Within DFT-r2SCAN, RuSc$_{23}$Y$_8$O$_{48}$ (P2) is found to have a calculated E$_{gap}$ of 1.1 eV.
Within DFT-HSE06, ZrZnCs$_2$Se$_4$ (Fddd) is found to have a calculated E$_{gap}$ of 3.4 eV.
Within r2SCANh, Nb$_{12}$Ga$_3$BO$_{36}$ (Cm) is found to have a calculated E$_{gap}$ of 3.9 eV.
Zn$_3$Sr$_4$Ge (Pmm2) was studied in DFT-r2SCAN, where its calculated E$_{gap}$ equals 0.0 eV.
Within DFT-r2SCAN, VLiN$_2$ (Pna2$_1$) is found to have a calculated E$_{gap}$ of 1.6 eV.
PbIn2O5 (Pnma) was studied in DFT-HSE06, where its calculated E$_{gap}$ equals 1.6 eV.
Within DFT-HSE06, Nb$_8$Ti$_4$Zn$_3$Pb$_{16}$CaO$_{48}$ (Cm) is found to have a calculated E$_{gap}$ of 3.2 eV.
AlInSe$_3$ (P6$_1$) was studied in DD-RSH-CAM with spin-orbit coupling, where its calculated E$_{gap}$ equals 3.1 eV.
Within DFT-HSE06, barium titanate (Amm2) is found to have a calculated E$_{gap}$ of 3.9 eV. Experiment gives BaTiO3 (P4mm) a band gap of 3.3 eV (n-type).
Tc$_{12}$NaBr$_{25}$ (P$\bar{1}$) was studied in G0W0 with spin-orbit coupling, where its calculated E$_{gap}$ equals 2.2 eV.
Within DFT-r2SCAN, Zr2InN (R-3m) is found to have a calculated E$_{gap}$ of 0.0 eV.
Within DFT-HSE06, Na2HfCl6 (R-3) is found to have a calculated E$_{gap}$ of 5.5 eV.